Relaxed structures from a DFT study of interstitial As in MgZn3Se4 (P-43m)

They can include metastable forms and reference structures, such as a clean host or a free molecule. Learned potentials proposed many of the starting structures, and made any amorphous part.

A periodic cell (AsMg6Se24Zn18, charge -3), relaxed in r2SCAN with forces of up to 0.16 eV/Å left:
49
Lattice="-5.7376 -5.7376 5.7376 -5.7376 5.7376 5.7376 -5.7376 0 -11.4751" pbc="T T T"
Zn -8.564 -0.018 -8.573
Se -9.993 -1.474 -7.176
Se -7.305 1.534 -7.116
Mg -5.75 0.002 -5.797
Zn -8.601 -3.132 -5.747
Mg -11.467 0.003 -5.683
Zn -8.611 3.197 -5.73
Se -9.91 1.528 -4.36
Se -7.22 -1.477 -4.302
Se -4.155 1.311 -4.252
Se -13.072 -1.266 -4.13
Se -10.322 -3.883 -4.023
Zn -11.26 3.158 -3.111
Zn -5.725 -2.836 -2.91
Zn -8.65 -0.02 -2.904
Zn -2.716 -0.085 -2.846
Zn -11.682 -2.597 -2.639
Zn -5.505 2.561 -2.611
Zn -14.474 0.087 -2.504
Se -12.615 1.868 -1.726
Se -9.87 4.478 -1.609
Se -7.182 -4.237 -1.517
Se -4.2 -1.524 -1.489
Se -7.221 1.308 -1.374
Se -10.048 -1.316 -1.321
Zn -8.728 2.867 -0.165
Zn -8.663 -2.9 -0.044
Mg -5.732 -0.172 0.001
As -14.339 -0.099 -0.014
Mg -16.913 0.056 -0.049
Mg -11.771 0.063 0.037
Se -1.427 -1.309 1.312
Se -7.284 4.18 1.308
Se -4.247 1.316 1.37
Se -10.066 1.467 1.413
Se -7.27 -1.524 1.485
Se -12.487 -1.753 1.817
Zn -14.212 0.089 2.498
Zn -5.976 2.557 2.607
Zn -8.761 -0.088 2.837
Zn -5.743 -2.836 2.904
Se -4.739 3.976 3.922
Se -7.325 1.304 4.245
Se -7.142 -4.272 4.314
Se -9.928 -1.558 4.423
Mg -11.474 -0.001 5.735
Zn -8.543 2.833 5.776
Zn -8.472 -2.868 5.889
Se -10.028 1.499 7.247

A periodic cell (AsMg6Se24Zn18, charge -1), relaxed in r2SCAN with forces of up to 0.14 eV/Å left:
49
Lattice="-5.7376 -5.7376 5.7376 -5.7376 5.7376 5.7376 -5.7376 0 -11.4751" pbc="T T T"
Se -7.22 1.515 -7.175
Zn -8.731 -2.522 -5.863
Mg -11.376 -5.636 -5.765
Mg -5.824 0.016 -5.674
Zn -8.623 2.886 -5.673
As -10.599 -3.448 -4.68
Se -7.283 -1.408 -4.172
Se -4.25 1.388 -4.248
Se -10.047 1.482 -4.243
Zn -2.86 -0.044 -2.868
Zn -11.499 2.933 -2.916
Zn -5.842 -2.863 -2.794
Zn -8.714 0.017 -2.762
Zn -11.478 -2.678 -2.65
Zn -5.602 2.657 -2.689
Se -4.308 -1.457 -1.455
Se -13.032 1.68 -1.524
Se -7.271 -4.223 -1.306
Se -7.251 1.419 -1.347
Se -10.091 4.173 -1.294
Se -10.159 -1.247 -1.217
Zn -8.738 -2.776 0.08
Mg -5.747 -0.03 0.063
Zn -8.685 2.772 0.128
Mg -11.941 0.146 0.219
Se -14.768 0.492 1.21
Se -1.42 -1.371 1.395
Se -4.259 1.549 1.364
Se -7.287 -1.419 1.511
Se -7.227 4.224 1.479
Se -10.162 1.447 1.563
Se -12.787 -1.794 1.655
Zn -2.793 0.169 2.716
Zn -5.724 2.842 2.848
Zn -5.782 -2.802 2.873
Zn -8.684 0.029 2.914
Zn -14.129 -0.349 3.278
Se -4.317 -1.185 4.022
Se -7.245 -4.266 4.197
Se -4.285 4.234 4.22
Se -10.024 -1.451 4.329
Se -7.245 1.505 4.268
Zn -8.519 -2.798 5.729
Mg -5.764 0.025 5.734
Zn -8.599 2.932 5.744
Mg -11.494 0.02 5.813
Se -10.048 1.56 7.204
Se -7.296 -1.314 7.251
Zn -8.684 0.116 8.645

A periodic cell (AsMg6Se24Zn18, charge +1), relaxed in r2SCAN with forces of up to 0.22 eV/Å left:
49
Lattice="-5.7376 -5.7376 5.7376 -5.7376 5.7376 5.7376 -5.7376 0 -11.4751" pbc="T T T"
Se -7.176 1.446 -7.323
Zn -8.589 -2.592 -5.878
Zn -8.687 2.7 -5.89
Mg -5.699 0.109 -5.765
Mg -11.412 -5.658 -5.679
Se -10.099 -3.823 -4.32
Se -7.195 -1.307 -4.285
Se -10.054 1.45 -4.279
Se -12.888 4.29 -4.28
Zn -5.592 -2.568 -2.888
Zn -11.624 2.723 -2.894
Zn -8.638 0.047 -2.837
Zn -2.705 0.067 -2.833
Zn -5.599 2.693 -2.805
Zn -8.657 4.585 -2.797
Zn -11.602 -2.599 -2.732
Se -13.113 1.471 -1.455
Se -7.142 -3.814 -1.377
Se -15.759 -1.436 -1.438
Se -4.158 -1.293 -1.43
Se -10.122 -1.247 -1.358
Se -7.206 1.46 -1.421
Se -10.226 3.945 -1.252
Zn -8.759 -2.619 0.111
Mg -5.723 0.04 0.051
Mg -11.682 0.151 0.195
Zn -8.577 2.745 0.156
Se -12.788 -1.92 1.301
Se -7.187 4.311 1.431
Se -9.874 -4.304 1.458
Se -7.223 -1.373 1.524
Se -4.271 1.561 1.455
Se -10.041 1.485 1.623
As -13.758 0.984 2.299
Zn -2.855 0.047 2.733
Zn -5.735 -2.798 2.854
Zn -5.741 2.932 2.868
Zn -8.61 0.03 2.965
Se -4.291 -1.309 4.155
Se -7.129 -4.172 4.326
Se -10.056 -1.446 4.272
Se -7.212 1.547 4.268
Zn -8.619 -2.799 5.738
Mg -5.782 0.035 5.704
Mg -11.528 0.084 5.673
Zn -8.588 2.936 5.726
Se -10.061 1.556 7.145
Se -7.279 -1.356 7.201
Zn -8.74 0.053 8.567

A periodic cell (AsMg6Se24Zn18, charge +3), relaxed in r2SCAN:
49
Lattice="-5.7376 -5.7376 5.7376 -5.7376 5.7376 5.7376 -5.7376 0 -11.4751" pbc="T T T"
Zn -8.63 -0.007 -8.506
Se -9.993 -1.446 -7.157
Se -7.17 1.491 -7.218
Zn -8.494 -2.822 -5.828
Mg -11.454 0.047 -5.686
Mg -5.752 0.004 -5.718
Zn -8.594 2.893 -5.735
As -12.259 -4.702 -4.712
Se -9.938 -4.26 -4.261
Se -12.902 -1.481 -4.264
Se -9.918 1.463 -4.278
Se -12.81 4.329 -4.325
Se -7.188 -1.494 -4.248
Zn -3.068 -0.054 -3.093
Zn -8.53 0.029 -2.854
Zn -14.296 -0.041 -2.826
Zn -11.259 2.83 -2.823
Zn -11.361 -2.741 -2.736
Se -7.202 -4.258 -1.491
Se -4.215 -1.474 -1.462
Se -12.888 1.508 -1.545
Se -15.747 -1.437 -1.437
Se -9.915 -1.389 -1.41
Se -7.153 1.503 -1.447
Se -9.955 4.283 -1.393
Zn -8.543 -2.846 -0.006
Mg -5.782 -0.047 -0.002
Mg -11.451 0.062 0.001
Zn -8.563 2.846 0.036
Se -10.026 -4.187 1.441
Se -12.907 -1.454 1.429
Se -4.162 1.363 1.358
Se -7.166 -1.515 1.544
Se -9.951 1.477 1.482
Se -7.118 4.262 1.565
Zn -11.449 2.823 2.836
Zn -5.411 2.77 2.776
Zn -11.479 -2.811 2.893
Zn -5.6 -2.827 2.865
Zn -14.256 -0.126 2.93
Zn -8.563 0.028 2.854
Se -7.107 1.551 4.25
Se -7.107 -4.312 4.328
Se -9.992 -1.395 4.256
Mg -6.84 4.49 4.444
Zn -8.669 -2.749 5.711
Mg -11.489 0.033 5.737
Zn -8.735 2.687 5.695
Se -9.971 1.423 7.255

A periodic cell (AsMg6Se24Zn18, charge -2, atomic moments summing to 0.6 μB), relaxed in r2SCAN:
49
Lattice="-5.7376 -5.7376 5.7376 -5.7376 5.7376 5.7376 -5.7376 0 -11.4751" pbc="T T T"
Se -7.211 1.506 -7.189
Zn -8.71 -2.642 -5.756
Mg -11.265 -5.454 -5.657
Mg -5.819 -0.01 -5.706
Zn -8.633 2.832 -5.672
Mg -11.441 -0.335 -5.647
As -10.926 -3.025 -4.867
Se -10.054 1.387 -4.28
Se -4.236 1.351 -4.267
Se -7.267 -1.396 -4.145
Zn -11.467 2.906 -3.003
Zn -2.833 -0.065 -2.873
Zn -5.831 -2.862 -2.78
Zn -11.59 -2.593 -2.688
Zn -8.747 -0.009 -2.733
Zn -5.598 2.607 -2.692
Se -12.982 1.718 -1.57
Se -4.262 -1.488 -1.44
Se -10.063 4.184 -1.366
Se -7.242 -4.257 -1.303
Se -7.251 1.381 -1.329
Se -10.195 -1.272 -1.194
Zn -8.733 -2.805 0.055
Mg -5.711 -0.049 0.078
Zn -8.69 2.776 0.106
Mg -12.022 0.129 0.226
Se -14.608 0.688 1.117
Se -1.345 -1.337 1.336
Se -4.242 1.567 1.354
Se -7.313 -1.406 1.495
Se -10.18 1.45 1.542
Se -7.202 4.166 1.504
Se -12.792 -1.862 1.669
Zn -2.755 0.16 2.66
Zn -5.797 -2.753 2.88
Zn -8.688 0.06 2.919
Zn -5.704 2.784 2.926
Zn -14.13 -0.311 3.161
Se -4.203 -1.22 3.949
Se -7.24 -4.277 4.182
Se -10.012 -1.476 4.307
Se -7.168 1.377 4.34
Se -4.352 4.243 4.333
Zn -8.516 2.881 5.739
Zn -8.449 -2.761 5.758
Mg -11.47 -0.026 5.826
Se -10.1 1.615 7.184
Se -7.547 -1.171 7.389
Zn -8.857 0.239 8.781

A periodic cell (AsMg6Se24Zn18, atomic moments summing to 0.6 μB), relaxed in r2SCAN with forces of up to 0.22 eV/Å left:
49
Lattice="-5.7376 -5.7376 5.7376 -5.7376 5.7376 5.7376 -5.7376 0 -11.4751" pbc="T T T"
Se -7.239 1.47 -7.152
Zn -8.636 -2.5 -5.981
Zn -8.618 2.882 -5.674
Mg -5.769 0.032 -5.644
As -10.464 -3.339 -4.587
Se -7.277 -1.419 -4.207
Se -10.033 1.497 -4.228
Zn -11.495 2.912 -2.875
Zn -5.817 -2.865 -2.824
Zn -8.686 0.018 -2.789
Zn -2.837 -0.012 -2.803
Zn -11.679 -2.665 -2.65
Zn -5.635 2.706 -2.705
Se -4.308 -1.456 -1.454
Se -13.008 1.609 -1.482
Se -7.269 -4.246 -1.372
Se -7.256 1.435 -1.37
Se -10.117 -1.346 -1.323
Se -10.089 4.159 -1.272
Mg -5.756 -0.021 0.045
Zn -8.7 -2.814 0.053
Mg -11.718 0.075 0.13
Zn -8.651 2.783 0.146
Se -14.974 0.454 1.204
Se -1.459 -1.42 1.444
Se -4.265 1.546 1.365
Se -9.963 -4.311 1.53
Se -7.288 -1.423 1.494
Se -7.228 4.26 1.506
Se -12.8 -1.703 1.615
Se -10.116 1.446 1.561
Zn -2.827 0.155 2.72
Zn -5.738 2.834 2.835
Zn -5.785 -2.77 2.869
Zn -8.667 0.018 2.92
Zn -14.168 -0.363 3.272
Se -4.335 -1.176 4.051
Se -4.273 4.2 4.207
Se -7.186 -4.214 4.298
Se -10.033 -1.438 4.326
Se -7.254 1.518 4.269
Mg -5.774 0.079 5.743
Mg -5.709 5.692 5.685
Zn -8.563 -2.758 5.755
Mg -11.503 0.029 5.806
Zn -8.633 2.912 5.751
Se -10.075 1.563 7.226
Se -7.317 -1.272 7.256
Zn -8.724 0.13 8.66

A periodic cell (AsMg6Se24Zn18, charge +2, atomic moments summing to 0.6 μB), relaxed in r2SCAN:
49
Lattice="-5.7376 -5.7376 5.7376 -5.7376 5.7376 5.7376 -5.7376 0 -11.4751" pbc="T T T"
Se -7.188 -1.442 -10.001
Se -7.211 1.454 -7.286
Zn -8.602 -2.602 -5.881
Zn -8.726 2.733 -5.891
Mg -11.46 -5.711 -5.711
Mg -5.73 0.136 -5.734
Se -10.101 -3.929 -4.276
Se -7.196 -1.343 -4.276
Se -10.051 1.489 -4.259
Zn -5.577 -2.59 -2.876
Zn -8.614 0.074 -2.858
Zn -11.62 2.778 -2.887
Zn -8.604 4.531 -2.871
Zn -2.731 0.066 -2.814
Zn -5.598 2.727 -2.758
Zn -11.626 -2.635 -2.723
Se -7.195 -3.915 -1.379
Se -10.059 -1.313 -1.421
Se -4.186 -1.308 -1.415
Se -13.087 1.482 -1.446
Se -7.228 1.496 -1.421
Se -10.182 4.065 -1.299
Zn -8.767 -2.64 0.145
Mg -11.546 0.136 0.051
Mg -5.74 0.058 0.05
Zn -8.59 2.803 0.151
Se -12.756 -1.844 1.272
Se -9.913 -4.291 1.491
Se -7.222 -1.385 1.514
Se -4.281 1.554 1.469
Se -7.202 4.318 1.458
Se -10.047 1.488 1.589
As -13.664 1.1 2.198
Zn -2.889 0.04 2.764
Zn -5.749 -2.816 2.864
Zn -5.753 2.919 2.871
Zn -8.603 0.033 2.951
Se -4.319 -1.327 4.189
Se -7.148 -4.177 4.336
Se -10.029 -1.439 4.281
Se -7.224 1.546 4.271
Mg -11.491 0.034 5.717
Mg -5.787 0.059 5.722
Zn -8.6 2.924 5.737
Zn -8.621 -2.812 5.76
Se -7.258 -1.373 7.208
Se -10.06 1.546 7.164
Zn -8.716 0.046 8.562
Se -10.028 -1.427 10.017

A periodic cell (AsMg6Se24Zn18, charge +5), relaxed in r2SCAN with forces of up to 0.14 eV/Å left:
49
Lattice="-5.7376 -5.7376 5.7376 -5.7376 5.7376 5.7376 -5.7376 0 -11.4751" pbc="T T T"
Zn -8.631 0.222 -8.391
Se -9.911 -1.452 -7.235
Se -7.15 1.558 -7.137
Zn -8.452 -2.815 -5.851
Mg -11.413 -0.018 -5.726
Mg -5.721 0.002 -5.689
Zn -8.464 2.854 -5.538
Se -12.728 4.42 -4.392
Se -9.927 -4.321 -4.321
Se -7.199 -1.494 -4.277
Se -9.939 1.434 -4.291
Se -12.871 -1.443 -4.193
Zn -2.951 -0.212 -3.144
Zn -8.561 -0.035 -2.87
Zn -14.183 0.147 -2.906
Zn -11.455 -2.846 -2.804
Zn -5.683 2.828 -2.838
Zn -11.135 2.7 -2.681
Se -7.18 -4.278 -1.496
Se -9.92 -1.529 -1.503
Se -4.299 -1.456 -1.461
Se -12.823 1.491 -1.473
Se -7.226 1.497 -1.517
Se -15.669 -1.372 -1.389
Se -9.957 4.321 -1.42
Zn -8.595 -2.947 -0.026
As -16.996 0.049 0.005
Mg -11.344 -0.03 -0.023
Mg -6.021 -0.02 0.016
Mg -2.934 0.059 -0.048
Zn -8.576 2.856 -0.017
Se -7.097 4.263 1.389
Se -9.962 -4.278 1.498
Se -7.243 -1.583 1.521
Se -12.798 -1.454 1.485
Se -9.923 1.469 1.464
Se -4.302 1.492 1.48
Zn -5.464 -2.682 2.647
Zn -11.56 2.714 2.703
Zn -8.591 -0.021 2.845
Zn -14.174 -0.162 2.95
Zn -5.856 2.975 2.946
Se -9.936 -1.496 4.25
Se -7.106 1.399 4.216
Se -6.96 -4.336 4.362
Zn -8.621 2.681 5.505
Mg -11.394 0.028 5.663
Zn -8.669 -2.608 5.909
Se -9.89 1.481 7.158

A periodic cell (AsMg6Se24Zn18, charge +4, atomic moments summing to 0.7 μB), relaxed in r2SCAN with forces of up to 0.12 eV/Å left:
49
Lattice="-5.7376 -5.7376 5.7376 -5.7376 5.7376 5.7376 -5.7376 0 -11.4751" pbc="T T T"
Zn -8.593 0.116 -8.42
Se -9.935 -1.474 -7.208
Se -7.135 1.521 -7.174
Zn -8.457 -2.825 -5.816
Mg -11.408 0 -5.728
Mg -5.699 0.002 -5.708
Zn -8.459 2.852 -5.607
Se -9.885 -4.264 -4.279
Se -7.177 -1.473 -4.273
Se -9.934 1.459 -4.293
Se -12.84 4.31 -4.295
Se -12.862 -1.452 -4.229
Zn -2.903 -0.124 -3.088
Zn -8.568 -0.024 -2.873
Zn -14.187 0.106 -2.908
Zn -5.695 2.841 -2.85
Zn -11.435 -2.845 -2.827
Zn -11.199 2.746 -2.726
Se -7.169 -4.272 -1.481
Se -15.606 -1.451 -1.469
Se -9.929 -1.505 -1.494
Se -4.276 -1.46 -1.458
Se -12.834 1.489 -1.477
Se -7.223 1.499 -1.511
Se -9.947 4.319 -1.445
Zn -8.578 -2.913 -0.026
As -16.983 0.025 0.002
Mg -11.364 -0.018 -0.017
Mg -5.972 -0.007 0.007
Mg -2.89 0.023 -0.017
Zn -8.583 2.864 -0.017
Se -7.12 4.261 1.412
Se -9.965 -4.26 1.48
Se -12.825 -1.452 1.477
Se -7.223 -1.548 1.516
Se -9.932 1.473 1.464
Se -4.272 1.477 1.477
Zn -5.521 -2.736 2.709
Zn -11.547 2.732 2.727
Zn -14.2 -0.098 2.914
Zn -8.593 -0.012 2.854
Zn -5.824 2.967 2.944
Se -9.956 -1.482 4.25
Se -7.124 1.421 4.232
Se -7.096 -4.275 4.29
Zn -8.591 2.705 5.61
Mg -11.41 0.014 5.686
Zn -8.616 -2.66 5.829
Se -9.922 1.458 7.185

A periodic cell (AsMg6Se24Zn18, charge +3), relaxed in r2SCAN with forces of up to 0.11 eV/Å left:
49
Lattice="-5.7376 -5.7376 5.7376 -5.7376 5.7376 5.7376 -5.7376 0 -11.4751" pbc="T T T"
Zn -8.591 0.031 -8.418
Se -9.973 -1.486 -7.159
Se -7.129 1.495 -7.208
Zn -8.446 -2.83 -5.801
Mg -11.428 0.02 -5.718
Mg -5.684 0.005 -5.738
Zn -8.452 2.845 -5.652
Se -9.829 -4.255 -4.276
Se -7.154 -1.449 -4.278
Se -9.928 1.472 -4.299
Se -12.865 -1.462 -4.247
Se -12.979 4.184 -4.184
Zn -2.871 -0.045 -3.052
Zn -11.41 -2.873 -2.872
Zn -8.572 -0.018 -2.881
Zn -14.198 0.077 -2.9
Zn -11.246 2.787 -2.777
Se -7.163 -4.255 -1.475
Se -15.568 -1.478 -1.49
Se -9.945 -1.493 -1.505
Se -12.829 1.481 -1.483
Se -7.215 1.501 -1.512
Se -9.936 4.308 -1.463
Se -4.249 -1.443 -1.443
Zn -8.587 -2.885 -0.028
As -16.973 0 0.015
Mg -11.371 -0.013 -0.015
Mg -5.921 0.016 0.001
Mg -2.794 0.006 0.008
Zn -8.584 2.866 -0.015
Se -7.143 4.255 1.439
Se -9.976 -4.252 1.453
Se -12.827 -1.461 1.466
Se -7.214 -1.51 1.495
Se -9.942 1.482 1.47
Se -4.246 1.464 1.472
Zn -5.557 -2.745 2.738
Zn -11.522 2.782 2.761
Zn -11.425 -2.893 2.874
Zn -14.196 -0.081 2.899
Zn -8.586 0 2.861
Zn -5.778 2.965 2.947
Se -7.171 -4.215 4.215
Se -9.971 -1.463 4.248
Se -7.141 1.451 4.246
Mg -11.445 -0.003 5.697
Zn -8.606 2.701 5.693
Zn -8.59 -2.689 5.773
Se -9.975 1.418 7.211

A periodic cell (AsMg6Se24Zn18, charge +2, atomic moments summing to 0.6 μB), relaxed in r2SCAN with forces of up to 0.14 eV/Å left:
49
Lattice="-5.7376 -5.7376 5.7376 -5.7376 5.7376 5.7376 -5.7376 0 -11.4751" pbc="T T T"
Se -7.182 -1.418 -9.988
Zn -8.567 0.043 -8.617
Se -7.148 1.532 -7.27
Se -9.896 -1.358 -7.101
Zn -8.597 2.896 -5.854
Mg -5.67 0.075 -5.836
Zn -8.486 -2.811 -5.742
Mg -11.476 0.066 -5.72
Se -9.955 -4.205 -4.338
Se -7.102 -1.355 -4.299
Se -9.991 1.585 -4.34
Se -4.316 1.475 -4.021
Zn -11.541 -2.85 -3.048
Zn -8.556 0.156 -3.028
Zn -11.449 2.917 -2.882
Zn -14.315 0.035 -2.839
Zn -2.848 -0.137 -2.643
Se -10.103 -1.292 -1.73
Se -12.89 1.513 -1.484
Se -7.203 1.487 -1.47
Se -9.951 4.314 -1.502
Se -4.321 -1.536 -1.357
Zn -8.587 -2.871 -1.113
Mg -17.181 0.011 0.009
Mg -5.753 0.03 0.008
Mg -11.449 0.055 -0.004
Zn -8.559 2.933 -0.036
As -7.821 -3.542 1.145
Se -12.896 -1.502 1.355
Se -9.923 1.495 1.403
Se -4.307 1.474 1.498
Se -7.244 4.316 1.503
Se -7.161 -1.333 1.802
Zn -14.401 -0.115 2.646
Zn -11.333 2.964 2.711
Zn -5.732 2.923 2.873
Zn -11.574 -2.693 2.992
Zn -5.542 -2.848 3.129
Zn -8.744 0.168 3.065
Se -12.751 1.292 3.885
Se -7.222 -4.228 4.346
Se -7.196 1.552 4.303
Se -10.059 -1.399 4.361
Zn -8.665 -2.847 5.787
Mg -11.493 0.079 5.842
Zn -8.563 2.879 5.834
Se -7.261 -1.402 7.149
Se -10 1.536 7.285
Se -10.001 -1.418 9.975

A periodic cell (AsMg6Se24Zn18, atomic moments summing to 0.5 μB), relaxed in r2SCAN:
49
Lattice="-5.7376 -5.7376 5.7376 -5.7376 5.7376 5.7376 -5.7376 0 -11.4751" pbc="T T T"
Se -7.202 -1.463 -9.911
Se -7.128 1.578 -7.223
Se -9.977 4.252 -7.18
As -9.068 -1.078 -6.264
Mg -5.841 -0.023 -5.668
Mg -11.435 0.161 -5.712
Zn -8.583 2.866 -5.693
Mg -11.465 5.686 -5.707
Zn -8.407 -3.199 -5.547
Se -12.862 -1.436 -4.329
Se -9.994 -4.388 -4.179
Se -4.311 1.427 -4.237
Se -9.983 1.562 -4.144
Se -7.063 -1.54 -4.021
Zn -11.405 -2.811 -2.919
Zn -14.286 -0.077 -2.849
Zn -8.541 0.019 -2.811
Zn -2.918 -0.046 -2.838
Zn -5.721 2.851 -2.829
Zn -11.455 2.91 -2.744
Se -9.988 -1.46 -1.487
Se -12.843 1.338 -1.45
Se -7.186 1.499 -1.393
Se -4.259 -1.448 -1.342
Se -10.017 4.284 -1.34
Zn -8.716 -2.958 -0.055
Mg -11.4 -0.063 0.078
Mg -5.753 0.013 0.095
Zn -8.597 2.869 0.07
Se -7.35 -1.534 1.356
Se -4.23 1.616 1.393
Se -12.92 -1.487 1.522
Se -9.977 1.462 1.529
Se -7.206 4.272 1.523
Zn -5.934 -3.119 2.663
Zn -2.809 0.175 2.791
Zn -8.554 -0.004 2.881
Zn -5.726 2.875 2.896
Zn -14.322 -0.087 2.959
Zn -11.366 2.785 3.059
Se -4.968 -1.086 3.515
Se -9.98 -1.451 4.243
Se -7.222 -4.344 4.293
Se -12.935 1.399 4.339
Se -7.248 1.556 4.309
Zn -8.541 -2.791 5.669
Mg -11.449 -0.066 5.769
Zn -8.607 2.903 5.825
Se -9.958 1.386 7.219

A periodic cell (AsMg6Se24Zn18, charge -1), relaxed in r2SCAN with forces of up to 0.14 eV/Å left:
49
Lattice="-5.7376 -5.7376 5.7376 -5.7376 5.7376 5.7376 -5.7376 0 -11.4751" pbc="T T T"
Se -7.227 1.474 -7.3
Se -9.72 -1.583 -7.052
Mg -5.823 -0.054 -5.823
Zn -8.625 2.85 -5.812
Zn -8.4 -3.001 -5.636
Se -10.096 1.44 -4.441
Se -9.995 -4.334 -4.333
Se -4.377 1.336 -4.287
Se -7.251 -1.399 -4.218
Zn -11.53 -2.904 -3.035
Zn -11.485 2.81 -2.957
Zn -14.259 -0.091 -2.93
Zn -2.946 -0.067 -2.862
Zn -8.725 0.063 -2.913
Zn -5.85 -2.728 -2.771
Se -10.112 -1.529 -1.646
Se -7.276 1.571 -1.573
Se -10.058 4.263 -1.566
Se -12.873 1.382 -1.515
Se -4.363 -1.403 -1.372
Zn -8.756 -3.085 -0.078
Mg -11.357 -0.029 -0.021
Mg -5.877 0.082 0.047
Zn -8.676 2.898 -0.049
As -8.055 -1.031 0.781
Se -12.949 -1.467 1.354
Se -4.242 1.552 1.398
Se -10.228 1.719 1.447
Se -7.265 4.276 1.438
Se -1.487 -1.477 1.46
Se -6.282 -1.141 2.403
Zn -11.52 -2.86 2.773
Zn -14.342 -0.06 2.798
Zn -2.926 -0.021 2.82
Zn -8.869 0.102 2.756
Zn -5.778 2.862 2.813
Zn -5.425 -3.191 3.09
Se -10.063 -1.482 4.206
Se -12.978 1.399 4.222
Se -7.349 1.579 4.205
Se -7.225 -4.368 4.26
Mg -5.785 -0.057 5.399
Zn -8.599 -2.838 5.64
Mg -11.505 -0.041 5.711
Zn -8.649 2.92 5.743
Mg -5.741 5.662 5.705
Se -7.163 -1.46 7.039
Se -9.932 1.343 7.153
Se -10.006 -1.482 9.929

A periodic cell (AsMg6Se24Zn18, charge -1), relaxed in r2SCAN with forces of up to 0.14 eV/Å left:
49
Lattice="-5.7376 -5.7376 5.7376 -5.7376 5.7376 5.7376 -5.7376 0 -11.4751" pbc="T T T"
Se -7.062 1.816 -7.275
Se -9.052 -0.483 -6.906
Mg -6.134 -0.078 -5.828
Mg -11.385 -0.018 -5.764
Zn -8.658 2.887 -5.732
Zn -8.728 -3.154 -5.62
Se -4.442 1.345 -4.359
Se -7.289 -1.634 -4.16
Se -10.05 1.532 -4.188
Se -10.062 -4.486 -4.044
Zn -11.349 -2.676 -2.988
Zn -3.034 -0.09 -2.941
Zn -8.593 0.015 -2.876
Zn -5.748 2.813 -2.908
Zn -11.537 2.894 -2.817
Se -4.323 -1.554 -1.459
Se -12.978 1.424 -1.453
Se -7.222 1.473 -1.451
Se -7.26 -4.363 -1.394
Se -9.971 -1.403 -1.441
Se -10.134 4.207 -1.311
Zn -8.719 -2.958 -0.004
Mg -11.535 -0.041 0.024
Mg -5.765 -0.043 -0.019
Zn -8.683 2.785 0.052
Se -4.308 1.571 1.316
Se -7.266 -1.535 1.393
Se -12.996 -1.484 1.528
Se -10.058 1.397 1.518
Se -7.266 4.217 1.461
Zn -2.621 0.37 2.528
Zn -5.799 -3.023 2.681
Zn -8.576 -0.045 2.842
Zn -11.542 2.774 2.939
Zn -5.746 2.859 2.852
Zn -14.404 -0.165 3.052
Se -7.363 -4.397 4.177
Se -10.018 -1.491 4.183
Se -7.164 1.418 4.227
Se -4.334 4.271 4.271
As -4.906 -2.268 4.704
Zn -8.546 -2.807 5.633
Mg -5.771 -5.688 5.7
Mg -11.491 -0.112 5.72
Zn -8.581 2.815 5.684
Se -9.988 1.37 7.098
Se -7.21 4.252 7.133
Se -7.261 -1.39 7.197
Zn -8.65 -0.033 8.631

A periodic cell (AsMg6Se24Zn18, charge +1), relaxed in r2SCAN with forces of up to 0.15 eV/Å left:
49
Lattice="-5.7376 -5.7376 5.7376 -5.7376 5.7376 5.7376 -5.7376 0 -11.4751" pbc="T T T"
Se -7.061 1.241 -7.669
Se -9.926 -1.473 -7.222
Zn -8.605 2.928 -6.902
Mg -11.322 0.082 -5.786
Zn -8.525 -2.855 -5.748
Mg -5.903 0.193 -5.582
As -7.87 2.35 -4.779
Se -9.893 -4.303 -4.326
Se -12.78 -1.389 -4.305
Se -7.236 -1.47 -4.191
Se -9.98 1.413 -3.96
Zn -11.323 -2.851 -3.002
Zn -2.829 -0.015 -2.837
Zn -11.514 2.966 -2.73
Zn -8.596 -0.169 -2.62
Zn -5.549 2.807 -2.548
Se -4.249 -1.476 -1.495
Se -7.198 -4.208 -1.383
Se -12.919 1.424 -1.449
Se -10.077 -1.585 -1.315
Se -7.224 1.443 -1.344
Se -10.135 4.36 -1.304
Mg -5.709 -0.054 0.013
Mg -17.137 -0.032 -0.002
Zn -8.704 2.863 0.018
Zn -8.568 -2.881 0.138
Mg -11.527 -0.045 0.098
Se -4.205 1.455 1.38
Se -7.277 4.285 1.388
Se -7.164 -1.465 1.529
Se -10.022 1.426 1.514
Se -9.98 -4.242 1.591
Se -12.82 -1.344 1.976
Zn -2.9 -0.208 2.614
Zn -5.811 2.825 2.639
Zn -5.702 -2.874 2.902
Zn -8.566 -0.012 2.893
Zn -11.468 2.858 2.881
Zn -14.485 0.119 3.116
Se -7.104 1.47 4.204
Se -7.133 -4.293 4.287
Se -9.86 -1.421 4.423
Zn -8.573 2.828 5.605
Zn -8.441 -2.857 5.771
Mg -11.46 0.017 5.768
Se -9.98 1.559 7.137
Se -7.12 4.131 7.078
Zn -8.515 0.126 8.419
Se -10.156 -1.279 9.607
